DFT results

r²SCAN predicts that a Pb_Mg center in orthorhombic Li2Mg (space group Cmcm) (on 1 of 12 sublattice sites) has a substitution energy of -1.41 eV. PBEsol gives the (10-10) surface of wurtzite GaN (space group P63mc) (8.3 Å film) an ionization energy of 5.73 eV. When GaN (P63mc) is measured, the ionisation energy is 7.5 eV (p-type; sum of electron affinity and band gap). r2SCAN+D3(BJ) predicts that a 2D form of monoclinic WMoS3Te (space group Pm) (2-layer-thick film) (remark: doubtful) has an ionization energy of 6.00 eV. PBEsol gives a Zr_La center in rhombohedral lanthanum aluminium oxide (on 1 of 8 sublattice sites) a net spin moment of the cell of 1 μB and a largest spin moment on one atom of 0.329 μB. r2SCAN+D4 predicts that a V_Cd (q = 0) center (site 1 of 2) in monoclinic BaSrCd4P4 (space group C2/m) (supercell size: 30 atoms, reference: pure elements) (remark: doubtful: it includes the strain energy of another functional's geometry) has a formation energy of 2.64 eV. optB88-vdW gives a 2D form of epsilon-indium(II) selenide (1-layer-thick film) a formation energy of -0.45 eV/atom. MACE-MPA-0 (machine-learned potential) predicts that KBiO3 (space group R-3) has an elastic constant C44 of 14.90 GPa, a highest zone-centre vibration of the computed cell of 552.2 cm⁻¹, a Poisson's ratio (Hill average) of 0.302, a longitudinal speed of sound in a polycrystal of 3.666 km/s, a transverse speed of sound in a polycrystal of 1.954 km/s and an elastic Debye temperature of 247.6 K. PBE gives Br substituting for S (next to 3 Sc) in a sheet of Sc2Ge2S5 (1 in 20) (remark: doubtful: the moment doesn't fit the electron count, so bands are partly filled on this k-mesh) a net spin moment of the cell of 0.554 μB and a largest spin moment on one atom of 0.086 μB. SevenNet-0+D3(BJ) (machine-learned potential) predicts that orthorhombic Cu2WP2Cl2 (space group Fmm2) has a lowest optical phonon at the zone centre (negative if imaginary) of 48.66 cm⁻¹. HSE06@PBE gives a 2D form of monoclinic Hf3S4Se2 (space group C2/m) (2-layer-thick film) a calculated band gap of 1.57 eV. r²SCAN predicts that orthorhombic YScAl2O6 (space group Imm2) has a formation energy of -3.60 eV/atom. HSE06 gives a 2D form of MgGeTi2O6 (remark: doubtful) an ionization energy of 7.43 eV. PBEsol gives a V_Ca (q = 0) center in cubic calcium indium oxide (space group Fd-3m) (28-atom simulation cell) a mean outward shift of the defect site's first shell of neighbours of 0.109 Å and a largest shift of a host atom of 0.122 Å. SCAN predicts that a Si_i (q = 0) center in hexagonal WSiC2 (space group P6_3mc) (32-atom simulation cell) has a density of states within about 0.4 eV of the Fermi level of 0.332 states/eV per atom. revPBE gives the (11-20) face of rhombohedral MgScAlO4 (space group R3m) (t_film = 4.9 Å) an ionization energy of 5.14 eV. HSEsol predicts that the (100) surface of InGa2As3 (space group Imm2) (4.1 Å film) has an electron affinity of 3.44 eV.